Simulation summary

With DFT (PBEsol), we obtain for the (110) face of Hf2RuNi intermetallic (space group P4/mmm) (6.7 Å thin film) a density of states within about 0.2 eV of the Fermi level of 0.675 states/eV per atom.

With DFT (PBE), we obtain for a (001)-oriented MnP-type nickel monogermanide surface (5.7 Å thin film) a density of states within about 0.2 eV of the Fermi level of 0.547 states/eV per atom.